According to r2SCAN, zirconium tantalum carbide (Zr₂TaC₃) [Pnma, orthorhombic] has a modulus of elasticity in shear of 201 GPa, an elastic modulus (E) of 481 GPa, a transverse contraction ratio of 0.20, a ρ_calc of 8.97 g/cm3, a bulk modulus −V(∂P/∂V) of 265 GPa and an A^U of 0.03.
In experiments on Ba2CaMgAl2F14 (C2/c), the density is 4.18 g/cm³ (usovite, measured specific gravity). At the r2SCAN level, Ba2CaMgAl2F14 [C2/c] shows a modulus of elasticity in shear of 35.0 GPa, an elastic modulus (E) of 90.4 GPa, a transverse contraction ratio of 0.29, a ρ_calc of 4.26 g/cm3, a bulk modulus −V(∂P/∂V) of 72.6 GPa and an A^U of 0.16.
At the r2SCAN level, manganese cobalt germanide (Mn₂Co₃Ge) [P3̄m1, trigonal] shows a modulus of elasticity in shear of 115 GPa, an elastic modulus (E) of 292 GPa, a transverse contraction ratio of 0.27, a ρ_calc of 8.66 g/cm3, a bulk modulus −V(∂P/∂V) of 208 GPa and an A^U of 0.65.
According to r2SCAN, zirconium zinc arsenide (Zr₆Zn₂₃As) [Fm3̄m, cubic] has a modulus of elasticity in shear of 56.8 GPa, an elastic modulus (E) of 146 GPa, a transverse contraction ratio of 0.29, a ρ_calc of 7.62 g/cm3, a bulk modulus −V(∂P/∂V) of 115 GPa and an A^U of 0.56.